DFT results

Compound, System, Method, Remark, Shortest Pt–Pt bond [Å], max. Pt-Pt bond distance [Å], Distance from surface Pt to the bonded C atom of the adsorbate [Å], Distance from surface Pt to the bonded O atom of the adsorbate [Å]
clean (111) surface of platinum, "surface Pt atom (bonded to 9 Pt, and to C and O of the adsorbate; 0.4 Å above the adsorbate-free surface's top heavy atom) beside the adsorbed product of the step OMe* → O* + CH3* (earlier: OMe is adsorbed alone), coverage 0.94 × 10¹⁴ cm⁻²", r2SCAN+rVV10, the program warned about the relaxation's electronic state; the product may have lower forms, 2.67, 3.11, 2.06, 2.07